Computed values

Formula	Symmetry	Theory	Remark	Result
SrMg3Rh	Pm-3m	r²SCAN	-	formation energy per atom -0.3 eV atom⁻¹
Er2MnC4	P-1	r²SCAN	-	G 65.8 GPa; Young's modulus 170 GPa; Poisson's ratio 0.29; ρ 8.10 g/cm3; bulk modulus of elasticity 134 GPa; universal anisotropy index A^U 0.74
Li2NiRh2O6	C2/m	r2SCAN+U	-	V_zz(Li) 0.06 ×10²¹ V/m²; η_Q(Li) 0.03; Li quadrupolar coupling magnitude 0.059 MHz; position of the highest-frequency peak in the lithium NQR spectrum 0.029 MHz; V_zz(Ni) 0.61 ×10²¹ V/m²; η_Q(Ni) 0.07
Cu3(TeO3)Cl3	P-1	r²SCAN	-	NN O–Te separation 1.89 angstrom; NN Cu–O separation 1.93 angstrom; NN Cu–Cl separation 2.24 angstrom
SrCu2(SeO3)2Cl2	P21	r²SCAN	-	G 24.2 GPa; Young's modulus 61.8 GPa; Poisson's ratio 0.28; ρ 4.30 g/cm3; bulk modulus of elasticity 45.7 GPa; universal anisotropy index A^U 0.75
LaY3Mg2	P4/mmm	r²SCAN	metallic, and in good metals electrons carry most of the heat	bulk/shear modulus ratio 1.69; longitudinal acoustic velocity 3.99 km s⁻¹; shear wave velocity 2.29 km s⁻¹; average speed of sound 2.55 km s⁻¹; Debye temperature (Θ_D) 243 K; theoretical minimum κ_L 0.49 W m⁻¹ K⁻¹
SrTaAsO6	P312	r2SCAN shifted to the HSE06 gap	-	long-wavelength index of refraction 1.88; high-frequency dielectric constant ε_∞ 3.55; refractive index at 589 nm 1.92; double refraction at long wavelengths 0.109; refractive-index anisotropy at 589 nm 0.121; Abbe value 38
Ba2Rh2Sn	C2/c	r²SCAN	-	volume-normalized absorption cross section of a small nanosphere in water (400–700 nm) 17 μm²/μm³; volume-normalized absorption cross section of a small nanosphere in water (700–1350 nm) 4.9 μm²/μm³
orthorhombic Ag2CrO4	-	r²SCAN	-	m_e* (DOS) 14 m0; conduction band effective density of states N_c at 300 K 1.4e+21 cm⁻³; CB1–CB2 separation 0.00 eV; effective mass of a hole (m*_h) 5.9 m0; density of states effective mass of holes 5.2 m0; VB effective density of states at 300 K 3e+20 cm⁻³
Ba2CdTe2F2	P-4m2	r2SCAN+rVV10	-	electron occupation of the 5p subshell per tellurium atom 5.2; Te 5p-band center vs. VBM (occupied states) -1.37 eV; electron occupation of the 2p subshell per fluorine atom 5.7; F 2p-band center vs. VBM (occupied states) -4.98 eV
Ca2Pd4InGe3	P-4m2	r²SCAN	-	mean atoms-in-molecules (AIM) charge on Ca 1.45 e; mean atoms-in-molecules (AIM) charge on Pd -0.77 e; mean atoms-in-molecules (AIM) charge on In 0.40 e; mean atoms-in-molecules (AIM) charge on Ge -0.07 e
TlIn2UCl8	P2/m	r2SCAN+rVV10	-	μ_0M_s 0.031 T